Compound & Symmetry & Theory & GH [GPa] & E_VRH [GPa] & Elastic tensor component C11 [GPa] & Elastic tensor component C12 [GPa] & Elastic tensor component C13 [GPa] & Elastic tensor component C33 [GPa] \\
\hline
BaAgGa6 & P4/mmm & PBEsol & 27.26 & 71.24 & 85.42 & 48.37 & 43.61 & 114.7 \\